DFT results

Fe1 Ga1 Rh1 Zr1 (F4̄3m) by r2SCAN meta-GGA → mean atomic volume 15 Å³/atom
Ge1 Si3 (P2/m), (010) in-plane biaxial strain of -1% by GGA-PBEsol → strain energy 2.528 meV per atom, average of the two in-plane principal stresses (tension taken as positive) -1.963 GPa
CrB (Cmcm) by HSE12s (remark: without LO-TO splitting) → highest phonon wavenumber at q = 0 (without LO–TO splitting) 849 cm^-1
half-Heusler ZrPtSn, uniaxially strained by -1.5% along [001] by r2SCAN meta-GGA → D_calc 10.41 g/cm³, avg. NN distance r_NN 2.758 Å, minimum distance from Zr to its nearest neighbors 2.758 Å, longest center-to-vertex distance in the Zr coordination polyhedron 2.758 Å, average transverse strain 0.482 %